Calculated properties

| compound | space group | system | method | result |
|---|---|---|---|---|
| aluminium | Fm3̄m | substitutional-interstitial Ti-N pair (Ti on the Al site), 108-site supercell, pair separation 1.92 Å, 3 common host neighbors, N coordinated by 3 Al | r2SCAN meta-GGA | nearest N–Al separation 1.85 angstrom |
| interstitial nitrogen in the Σ9 (221)[11̄0] symmetrical tilt boundary of CsCl-structured RuAl | - | 1.25 at/nm² of solute | r2SCAN meta-GGA | shortest N-Al contact 1.93 angstrom; shortest N-Ru contact 1.99 angstrom; q_Bader(N solute) -1.59 e; solute-induced expansion normal to the boundary (relative to the clean boundary) 0.07 angstrom |
| copper dialuminide | I4/mcm | interstitial nitrogen, energetically preferred site, N with 4 neighboring Al | r2SCAN meta-GGA | nearest N–Al separation 1.89 angstrom; distance between the N atom and the closest Al site of the perfect lattice 1.81 angstrom |
| N_i at the Σ5 (210)[001] STGB in NiAl (CsCl type) | - | 1.36 at/nm² of solute | r2SCAN meta-GGA | shortest N-Al contact 1.87 angstrom; shortest N-Ni contact 2.03 angstrom; q_Bader(N solute) -2.43 e; solute-induced expansion normal to the boundary (relative to the clean boundary) 0.06 angstrom |